{"compound": "KBiO2", "space_group": "R-3m", "method": "PBE+D3(BJ)", "electron effective mass m* [m0]": 0.33}
{"compound": "MoSeS", "space_group": "P-6m2", "method": "GFN1-xTB (tight binding)", "remark": "doubtful: it relaxed to a cell whose proportions differ from the given one's by over 8%", "cell volume per atom [Å^3/atom]": 19}